Computed values

La atom inserted into amorphous Al2O3, defect charge +3, ensemble average over cells
functional: PBEsol on r2SCAN geometries
remark: not checked against measurements; a learned potential made the glass; a lower path may be missing
barrier to migrate 10 Å from its lowest site: 4.84 eV